1. hydroxylated bixbyite In2O3(111), with 3.4 bridging OH per nm², surface In atom (bonded to 5 O; 1.5 Å below the adsorbate-free surface's top heavy atom) beside the adsorbed product of the step O-H* + Ta(NMe2)5 → O-Ta(NMe2)4* + HNMe2, coverage 0.56 per nm²: PBEsol ΔSCF on r2SCAN+rVV10 geometries (remark: its lab check passed, but had no case like this; its calibration, in a metal, may not carry over; the product may have lower forms) In 3d5/2 BE (vs. E_vac of the adsorbate-free surface, one-point calibration to experiment) 448.58 eV
2. hydroxylated α-Al2O3(0001) (15.3 bridging OH/nm²), In atom (in CH3In; bonded to C, and to 3 O of the surface) of the adsorbed product of the step O-H* + O-InMe2* → (O)2InMe* + CH4 (earlier: InMe3 binds at O-H and loses Me as CH4), surface coverage 0.73 nm⁻²: PBEsol ΔSCF on r2SCAN+rVV10 geometries (remark: its lab check passed, but had no case like this; its calibration, in a metal, may not carry over; the product may have lower forms) In 3d5/2 BE (vs. E_vac of the adsorbate-free surface, one-point calibration to experiment) 448.55 eV
3. clean Ta(110), In atom (in CH3In; bonded to C, and to 3 Ta of the surface) of reacted InMe3 (split into CH3In (on Ta) and 2 × CH3 (on Ta)), surface coverage 0.81 nm⁻²: PBEsol ΔSCF on r2SCAN+rVV10 geometries (remark: its lab check passed, but had no case like this; its calibration, in a metal, may not carry over; other products may be lower) In 3d5/2 core-level binding energy (CLBE, Fermi-level reference, aligned to one measured peak) 443.79 eV
4. clean (110) surface of InP, surface In atom (bonded to 3 P, and to Cl of the adsorbate; 0.5 Å below the adsorbate-free surface's top heavy atom) beside intact adsorbed SiMe3Cl, surface coverage 0.68 nm⁻²: r2SCAN ΔSCF on r2SCAN+rVV10 geometries (remark: its lab check passed, but had no case like this; its calibration, in a metal, may not carry over) In 3d5/2 BE (vs. E_vac of the adsorbate-free surface, one-point calibration to experiment) 449.46 eV
5. non-crystalline Si2N2O with 1.7 NH2, 3.4 OH and 3.4 NH terminations per nm², In atom (bonded to 3 C, and to O of the surface) of intact adsorbed InMe3, surface coverage 0.85 nm⁻²: r2SCAN ΔSCF on r2SCAN+rVV10 geometries (remark: its lab check passed, but had no case like this; one small patch, and a learned potential made the glass; the surface is metastable, as it has a lower form; its calibration, in a metal, may not carry over) In 3d5/2 BE (vs. E_vac of the adsorbate-free surface, one-point calibration to experiment) 448.85 eV
6. clean (110) surface of In0.5Ga0.5As, surface In atom (bonded to 3 As, and to 2 F of the adsorbate; 2.4 Å below the adsorbate-free surface's top heavy atom) beside reacted ClF3 (split into Cl (on As and In), F (on Ga), F (on In) and F (on Ga and In)), surface coverage 0.69 nm⁻²: PBEsol ΔSCF on r2SCAN+rVV10 geometries (remark: its lab check passed, but had no case like this; the alloy is an ordered stand-in; its calibration, in a metal, may not carry over; other products may be lower) In 3d5/2 BE (vs. E_vac of the adsorbate-free surface, one-point calibration to experiment) 449.06 eV
7. (10-10) surface of AlN with one OH group bound to each outermost aluminum atom and one hydrogen atom to each outermost nitrogen atom, In atom (in C2H6In; bonded to 2 C, and to 2 O of the surface) of the adsorbed product of the step O-H* + InMe3 → O-InMe2* + CH4, surface coverage 1.08 nm⁻²: HSE06 ΔSCF on r2SCAN+rVV10 geometries (remark: its lab check passed, but had no case like this; the surface is metastable, as it has a lower form; its calibration, in a metal, may not carry over; the product may have lower forms) In 3d5/2 BE (vs. E_vac of the adsorbate-free surface, one-point calibration to experiment) 449.27 eV
8. (2×1)-reconstructed Si0.5Ge0.5(100) with each dimer atom capped by a single Cl, In atom (in CH3In; bonded to C, and to Cl and Si of the surface) of reacted InMe3 (split into CH3ClIn (with Cl from the slab, on Si) and C2H6 (with no bond to the surface)), surface coverage 0.82 nm⁻²: r2SCAN ΔSCF on r2SCAN+rVV10 geometries (remark: its lab check passed, but had no case like this; one random arrangement of the alloy; its calibration, in a metal, may not carry over; other products may be lower) In 3d5/2 BE (vs. E_vac of the adsorbate-free surface, one-point calibration to experiment) 450.27 eV